First-principles data

Tetrakis(dimethylamido)molybdenum adsorbed on a full inhibitor layer of acetylacetone (enol) (bound by Hacac → C5H7O2* + ½ H2; 3.4 per nm²) on bare TiN(100) (1.78 nm² cell, gas at 10 Pa) was studied in transition-state theory on rev-vdW-DF2//r²SCAN+rVV10 (remark: not checked against measurements; its electronic state is in doubt; with estimated vibrations), where its log₁₀ of the equilibrium fractional surface coverage of the undissociated molecule at 250 °C, reactions excluded equals -10.9.
The band of the rock of NH2 bonded to Ga (mixed with the wag of NH2 bonded to Ga; the 2nd highest in wavenumber of 3 such; 4 modes per cell) on GaN(0001) with a full mixed monolayer on the first-layer Ga atoms (75% NH2, 25% NH3) (lateral cell size 1.0 nm²) was studied in GGA-PBEsol (remark: not checked against measurements; the slab has an unscreened polarization field), where its IR intensity per cell with the field normal to the surface equals 3.2 km/mol.
Within r²SCAN+rVV10, Si0.5Ge0.5(100)(2×1) with one Cl per dimer atom, after Cl-to-F exchange of 3.3 Cl/nm² (lateral cell area of 1.23 nm²) (remark: one random arrangement of the alloy; this method missed its lab check on level shifts) is found to have a valence band edge of the top half of the slab, referenced to the vacuum level of -6.60 eV and a lowest unoccupied eigenvalue of the upper half of the slab, aligned to the vacuum level of -5.35 eV.
the gas-phase dissociative electron attachment e⁻ + TiMeF3 → TiMeF2⁻ + F was studied in ωB97M-V//ωB97X-D3(BJ) (remark: not checked against measurements; a ground state's spin is unsure), where its 0 K thermochemical limit for the reaction equals 5.05 eV.
wurtzite GaN(0001) sandwiched between short-circuited B-terminated TiB2(0001) electrodes (8 cation planes thick, AlB2-type TiB2 strained to fit the film, abrupt single-domain model, at the interface that the polarization points away from) was studied in r²SCAN+rVV10 (remark: not checked against measurements; the electrode is strained by up to 5.2%), where its density of atomic contacts across the interface between film-side N and electrode-side B equals 11.4 per nm², its minimum d(N–B) across the interface (film N, electrode B) equals 1.58 Å and its mean contact distance d(N_film–B_electrode) equals 1.58 Å.
Tris(tert-butoxy)(hydroxy)silane adsorbed on Ru (0001), bare (1.01 nm² surface unit cell, gas-phase pressure of 10 Pa) was studied in transition-state theory on optB88-vdW//r²SCAN+rVV10 (remark: not checked against measurements; crowded by its periodic images), where its log₁₀ of the equilibrium fractional surface coverage of the undissociated molecule at 250 °C, reactions excluded equals 0.0.
The reaction O-[C5H13O2Si]* + HfCp(NMe2)3 → O-Hf(C5H5)(NMe2)2* + [C5H13O2Si]NMe2 (HfCp(NMe2)3 = (cyclopentadienyl)tris(dimethylamido)hafnium) at a full inhibitor layer of trimethoxy(propyl)silane (bound by Si(nPr)(OMe)3 + H* → SiC5H13O2* + CH4O; 2.8 per nm²) on amorphous SiO2 surface with an OH density of 4.1 nm⁻² (lateral cell area: 1.45 nm²) was studied in optB88-vdW//r²SCAN+rVV10 (remark: not checked against measurements; from a constrained structure, not a true saddle; one patch of a glass that a learned potential made; the slab has a lower form), where its energy of the transition state with respect to the separated reactants equals 3.47 eV and its energy barrier with respect to the adsorbed state equals 4.42 eV.
Within rev-vdW-DF2, Magnéli phase Ti6O11 (remark: has imaginary modes; its phonons are doubtful; open d shells are described poorly without a U) is found to have a top of the phonon spectrum, neglecting LO/TO splitting of 640 cm-1, a zero-point vibrational energy of 0.065 eV per atom and a S_vib at 298 K per mole of formula units of 306.8 J/(mol K).
Be-doped monoclinic ZrO2 (P21/c) with Be on 3.12% of cation sites and charge-compensating vacancies on 1.56% of O sites (cell and ions relaxed to zero stress, single Zr31BeO63 SQS cell) was studied in LDA (remark: not checked against measurements), where its theoretical band-gap energy (counting any defect levels) equals 3.57 eV.
An ordered monolayer of the amine C18H39N (R-NH2 → RNH2*, R = octadecyl) on bare (110)-oriented molybdenum surface was studied in BEEF-vdW on rev-vdW-DF2 geometries (remark: not checked against measurements; a small difference, which magnifies errors), where its ΔE_rxn per additional molecule for a coverage change from 3.58 to 4.09 nm⁻² (exothermic if negative) equals -1.1 eV and its ΔE_rxn per additional molecule for a coverage change from 4.09 to 4.77 nm⁻² (exothermic if negative) equals -2.6 eV.
Within HSE06 on r²SCAN geometries, heavily nitrogen-doped silicon (Fd-3m, 3.12% of sites substituted, 1.5×10²¹ cm⁻³) (neutral dopant in a 3m configuration, repeated periodically, cell clamped at the dopant-free r2SCAN lattice, SO coupling ignored) (remark: not checked against measurements; another form is close in energy, and other methods may prefer it) is found to have a theoretical mean in-gap impurity-band position ⟨E_IB⟩ − E_VBM (majority spin) of 0.12 eV, a theoretical lower edge of the spin-up (majority) impurity band in the bandgap relative to E_V of 0.00 eV, a theoretical upper edge of the majority-spin impurity band in the gap, measured from the valence band maximum of 0.24 eV, an occupancy of the majority-spin in-gap impurity band of 100 %, a fraction of the majority-spin in-gap impurity band localized on N of 12 % and a combined contribution of the sites adjacent to the N dopant to the spin-majority defect band in the gap of 40 %.
Ag/Cu(100) (single adatom) was studied in r²SCAN+rVV10 (remark: this method missed its lab check on barriers), where its adatom migration barrier for hopping in the most favourable direction equals 0.438 eV.
Within ωB97M-V//ωB97X-D3(BJ), the gas-phase ion-pair formation e⁻ + AlHMe2 → AlHMe⁺ + CH3⁻ + e⁻ (remark: not checked against measurements) is found to have a 0 K thermochemical limit for the reaction of 10.02 eV.
Within rev-vdW-DF2, CH3CH2CH2(a) → CH3CHCH2(a) + H(a) on CoSi(100)-Co/Si is found to have a r(C···H) of the scissile bond in the transition structure of 1.57 Å, a magnitude of the imaginary vibrational wavenumber at the saddle point, slab kept rigid of 797 cm-1, a Bader charge on the adsorbate in the transition state (net) of -0.16 e and a ZPE difference between transition state and initial state of -0.10 eV.
NaCu4S4 (space group P-3m1) (r2SCAN structure) was studied in GGA-PBEsol, where its ballistic conductance per unit area across the (0001) plane equals 0.0216 ×10¹⁵ S/m², its ballistic conductance per unit area across the (10-10) plane equals 0.340 ×10¹⁵ S/m², its ballistic conductance per unit area across the (11-20) plane equals 0.340 ×10¹⁵ S/m² and its ballistic conductance per unit area across the (10-11) plane equals 0.329 ×10¹⁵ S/m².
The reaction N-H* + HfCl4 → N-HfCl3* + HCl on amorphous Si2N2O functionalized with NH2 at 1.7/nm², OH at 3.4/nm² and NH at 3.4/nm² (lateral cell area: 1.18 nm²) was studied in ωB97M-V//r²SCAN+rVV10 (remark: not checked against measurements; its edge-sharing tetrahedra may be unusually reactive; one patch of a glass that a learned potential made; the slab has a lower form), where its energy change of reaction from isolated reactants to adsorbed products equals -0.65 eV, its reaction energy including product desorption, relative to the separated reactants equals -0.26 eV and its energy of desorption of the volatile product equals 0.39 eV.